Computed values

1. reactant complex of the gas-phase ligand exchange Sb(N(CH3)2)3 + AlH3 → SbH(N(CH3)2)2 + AlH2(N(CH3)2), multiplicity: singlet: ωB97X-D3(BJ) separation of the aluminum and nitrogen atoms between which the reaction forms a bond 2.00 angstrom, MBO(Al–N) for the bond formed during the reaction 0.54
2. gas-phase protonolysis Al(N(CH3)2)3 + CH3SH → Al(N(CH3)2)2(CH3S) + HN(CH3)2: ωB97X-D3(BJ) distance between the Al and N atoms of the reacting bond in the first reactant 1.78 angstrom, Mayer bond index for the Al-N bond that reacts in the first reactant 1.11, Al Hirshfeld charge (first reactant) 0.58 e, R_H–S (reacting bond in reactant 2) 1.34 angstrom, Mayer bond order (MBO) of the reactive H–S bond in the second reactant 0.98